Computed values

We ran harmonic transition-state theory on RPBE//rev-vdW-DF2 on CH₃NH(ads) → CH₂NH(ads) + H(ads) on the Ru(101̄1) surface and found that its log10 of the forward rate constant in s⁻¹ (200 °C) is 6.6, its log10 of the forward rate constant in s⁻¹ (300 °C) is 7.7, its log10 of the forward rate constant in s⁻¹ (400 °C) is 8.4 and its log10 of the backward rate constant in s⁻¹ (300 °C, per site at unit coverages) is 4.7. When the conversion of surface-bound Zn(C₂H₅) and RhF₆ into surface-bound Zn(C₂H₅)F and RhF₅ on Rh(111) is calculated with harmonic transition-state theory on optB88-vdW//rev-vdW-DF2 (remark: the same calculation in rev-vdW-DF2 missed its lab check on barriers; the saddle is only one stage's, and another may be higher; DFT didn't follow the whole path), the log10 of the forward rate constant in s⁻¹ (200 °C, per site at unit coverages) is 13.0, the log10 of the forward rate constant in s⁻¹ (300 °C, per site at unit coverages) is 13.1 and the log10 of the forward rate constant in s⁻¹ (400 °C, per site at unit coverages) is 13.1. When the surface reaction CH₂CH_ads → CH₂C_ads + H_ads on CoAl(110), Al/Co termination is calculated with harmonic transition-state theory on rev-vdW-DF2 (remark: this method missed its lab check on barriers), the log10 of the forward rate constant in s⁻¹ (200 °C) is 10.5, the log10 of the forward rate constant in s⁻¹ (300 °C) is 11.1, the log10 of the forward rate constant in s⁻¹ (400 °C) is 11.4 and the log10 of the backward rate constant in s⁻¹ (300 °C, per site at unit coverages) is 5.1. We ran harmonic transition-state theory on RPBE//rev-vdW-DF2 on breakdown of CH₂NH₂ already adsorbed on Hf/N-terminated HfN(100) into CH₂* and NH₂* (remark: the program warned about an electronic state) and found that its log10 of the forward rate constant in s⁻¹ (200 °C) is 4.8, its log10 of the forward rate constant in s⁻¹ (300 °C) is 6.5, its log10 of the forward rate constant in s⁻¹ (400 °C) is 7.7 and its log10 of the backward rate constant in s⁻¹ (300 °C, per site at unit coverages) is 3.9.